DFT results

Calculations on Hg_Zn in rhombohedral SrPtCuZn [R3m, #160] (1 in 8) with r2SCAN yield a substitution energy of 0.63 eV.